Task: estimate the DFT (r2SCAN) result for diffusion of H atoms along the Σ5 (310) symmetric tilt grain boundary ([001] tilt axis) in bcc Mo (remark: this method missed its lab check).
Answer: E_seg relative to the most stable bulk Mo site (negative = bound) -0.77 eV